{"formula": "hydrogenated amorphous silicon carbonitride (SiCN:H) with 21% H (modelled as Si46N32C26H28)", "case": "reaction Si-N + HF → Si-F + H-N of one molecule with one Si-N bond, at one 1.79 Å bond picked for a low product, with the attacked Si bonded to 1 H and 3 N, and the leaving N to 3 Si at angles of 89° and 120° to the bond", "xc": "PBE0-D3(BJ) on r2SCAN+rVV10 geometries", "remark": "not checked against measurements; the glass is a bond-switching model; this glass's gap and easiest reactions may be those of defects", "energy of the molecular precursor state relative to the gas-phase molecule plus the empty glass [eV]": -0.60}